Computed values

Crystal, Space group, Case, Method, Remark, Result
Ni7Sn8, P2/m, "neutral Sn vacancy (next to 5 Ni and 1 Sn), 30-atom cell, Ni-rich", DFT-PBEsol, -, formation energy 1.6 eV
HgGaAlS3Se, P1, "In substituting for Hg, 1 in 5", DFT-r2SCAN, -, lattice constant a 5.684 Å; lattice constant b 5.761 Å; lattice constant c 6.469 Å; mean distance from the doped site to its 4 nearest neighbours 2.607 Å; change in volume per atom 1.293 %
Ba4Mg3Zn, P4/mmm, -, r2SCAN+SOC, -, density of states within about 0.4 eV of the Fermi level 0.897 states/eV per atom
Sc2RuZn4, P4/nmm, "Ga substituting for Zn, 1 in 16", DFT-r2SCAN, -, substitution energy -0.4 eV
CmPt2, Fd-3m, "neutral Cm substitutional on Pt, 24-atom cell, under curium-rich conditions", DFT-PBEsol, -, formation energy 0.5 eV
Rb2Te5, C2/m, "(001) surface, 15.3 Å film", r2SCAN+rVV10, -, electron affinity 2.9 eV
Pd2Cu2Sn (010), C2/m, 8.0 Å thick film, DFT-r2SCAN, -, surface energy 1.3 J/m²
TaRhZn2, P4mm, "neutral Ta vacancy, supercell size: 32 atoms, reference: pure elements", DFT-HSE06, doubtful: it includes the strain energy of another functional's geometry, formation energy 2.4 eV
TaV2Ge6 (001), C222, 6.6 Å thick film, DFT-r2SCAN, -, magnetic moment 0.5 μB per atom
Sn3Ge12Si, P3m1, "neutral F interstitial, 48-atom supercell", DFT-HSE06, "doubtful: the moment doesn't fit the electron count, so bands are partly filled on this k-mesh", net spin moment of the cell 0.500 μB; largest spin moment on one atom 0.014 μB
In2S2Se, R-3m, -, r2SCAN+D4, -, hole mass (harmonic mean over directions) 0.759 m_e
La6In2N (111), Fm-3m, 11.6 Å thick film, HISS, -, work function 3.1 eV